compound, symmetry, system, theory, remark, result
cubic perovskite CsMgCl3, Pm-3m, -, DFT (PBEsol), -, long-wavelength index of refraction (isotropic average) 1.760; birefringence Δn (ne − no) 0.000
Be4CdTe5, "I-4m2, No. 119", -, DFT (PBEsol), -, long-wavelength index of refraction (isotropic average) 2.810
CuZn2AlS4, I-42m, -, DFT (PBEsol), -, long-wavelength index of refraction (isotropic average) 2.553
ordered KSn0.5Ge0.5Br3, "R3, No. 146", fixed Ag2SnGeBr6 cell, DFT (r2SCAN), doubtful, long-wavelength index of refraction (isotropic average) 2.275